the transition state of the gas-phase abstraction RuCl4 + CH3 → RuCl3 + CH3Cl (doublet path) was studied in ωB97X-D3(BJ), where its net spin population on the first reactant fragment equals 1.03.